DFT results

| compound | symmetry | system | theory | result |
|---|---|---|---|---|
| In11S16 | P-4m2 | (001) surface plane | r2SCAN+rVV10 | work function Φ 4.4 eV |
| BaSr2Ag4 | Immm | - | linear response in r2SCAN | electron-phonon interaction constant λ 0.22 |
| CaPtP | Pmc21 | (120) surface plane | r2SCAN+rVV10 | work function Φ 3.9 eV |
| HfZr4C4 | C2/m | - | r2SCAN | cell volume per atom 14 Å³ per atom |
| Hg3ZnTe4 | I-42m | - | HSE06 | total magnetic moment per atom 0.0 μB per atom |
| Gd2TiO5 | Pnma | - | r2SCAN | bulk modulus 142 GPa |
| Ti2V2C3 | C2/m | (201) surface | r2SCAN | work function Φ 3.7 eV |
| CrN2 | P63/mmc | - | GW (G0W0@r2SCAN) | calculated energy gap 1.0 eV |